{"formula": "P-3m1 ZrTe2(0001) on Pnma LaYO3(110)", "xc": "r2SCAN+rVV10 with HSE06 band edges", "remark": "this method failed a lab check: a barrier's change between two metals on one substrate", "electron injection barrier [eV]": 5.25, "hole injection barrier [eV]": 1.10}
{"formula": "GaN channel with an a-Hf0.9Sc0.1O1.95 dielectric", "xc": "r²SCAN", "remark": "a learned potential made the glass", "mass density of the insulator [g/cm³]": 8.464, "optical dielectric constant of the insulator": 4.087}
{"formula": "S substituting for Si at the NiSi2(110)/Si(110) interface", "case": "sheet concentration of 1.59×10¹⁴ atoms/cm²", "xc": "HSE", "remark": "an idealized interface; the same calculation in r2SCAN failed its lab check", "total energy with the impurity replacing Si in the interior of Si minus that with it at the main interface site [eV]": 1.51, "E_rel (substitutional, Si atomic layer 3, main interface site = 0) [eV]": 1.27, "substitutional impurity energy in the first atomic plane of silicon, referenced to the principal interfacial site [eV]": 0.00, "energy change on moving the impurity from the main interface site to the Si site in the bulk of NiSi2 [eV]": 1.15}
{"formula": "AlTi on amorphous Al2O3", "xc": "r²SCAN", "remark": "a learned potential made the glass", "workfunction of the detached gate metal [eV]": 3.951, "unrelaxed work of separation [J/m^2]": 1.869}
{"formula": "film of NiSb2 on Ga2AsSb (001)", "xc": "r²SCAN", "interfacial energy per unit area (γ_int) [J/m^2]": 0.96}
{"formula": "NiSb on ZnTe(110)", "xc": "r2SCAN with HSE06 band edges", "remark": "this method failed a lab check: a barrier's change between two contacts on one III–V crystal; this method failed a lab check: a barrier's change between two nitrides or other such compounds on Si or Ge", "electron injection barrier [eV]": 1.11, "hole injection barrier [eV]": 0.85}
{"formula": "film of ThGe (100) [Fm-3m] on Si (100) [Fd-3m]", "xc": "r2SCAN+rVV10", "shortest interatomic distance across the interface [Å]": 2.46, "interfacial dipole energy [eV]": -0.75}
{"formula": "film of TiGa3 on 6H-SiC (000-1)", "xc": "r2SCAN with HSE06 band edges", "remark": "this method failed its lab check", "electron injection barrier [eV]": 1.02, "hole injection barrier [eV]": 1.89}
{"formula": "R3m InSe(0001) on P-4m2 AlInAs2(100) [zincblende (110)]", "xc": "r2SCAN+rVV10", "W_sep [J/m^2]": 0.20, "shortest interatomic distance across the interface [Å]": 3.43, "interfacial dipole energy [eV]": -0.02}
{"formula": "film of TaB2 (10-12) [P6/mmm] on CdGeAs2 (101) [I-42d]", "xc": "r2SCAN+rVV10", "shortest interatomic distance across the interface [Å]": 2.33, "interfacial dipole energy [eV]": -0.45}
{"formula": "Al (001) bonded to LaInO3 (001)", "xc": "r2SCAN+rVV10", "interfacial distance [Å]": 1.17}
{"formula": "Ti3W/a-Al2O3", "xc": "r²SCAN", "remark": "a learned potential made the glass; this method failed a lab check: effective work function on HfO₂", "metal gate effective work function [eV]": 3.694}